Calculated properties

DFT-PBEsol gives InN (-0.75% biaxial strain in the (11-20) plane) an εzz (z normal to the (11-20) plane) of 0.706 %.

LDA+SOC gives SnTiTe4 (P3m1) (remark: doubtful: it includes the strain energy of another functional's geometry) a formation energy of -0.3 eV/atom.

HSE06@PBE gives SnHfS3O (Cm) a calculated Eg of 1.3 eV.

DFT-r2SCAN gives YScN2 (P4/mmm) (on the lattice of ScInN2) a polycrystalline shear modulus in the Voigt-Reuss-Hill approximation of 173.4 GPa, a Hill-averaged Young's modulus of 426.0 GPa, a stiffness matrix element C11 of 494.6 GPa, a stiffness matrix element C12 of 187.1 GPa and a stiffness matrix element C13 of 120.0 GPa.

DFT-PBEsol predicts that Mo3TaTi2 (Cmmm) (+1% biaxial strain in the (001) plane) has a volume of 16 Å³/atom.

Measurements on Al0.5In0.5N (alloy, wurtzite, P63mc) find an optical gap of 2.56 eV (film, sputtered on sapphire, degenerate n-type 10^20-10^21 cm-3, Burstein-Moss shifted). HSE06@PBE gives AlInN2 (P3m1) (+3% uniaxial strain along [0001]) a calculated Eg of 1.1 eV.

DFT-PBE predicts that Ga5As3Sb2 (C2) has a formation energy of -0.3 eV/atom.

DFT-PBE predicts that Ni6MgSi6 (P6/mmm) has a maximum local spin moment of 0.000 μ_B.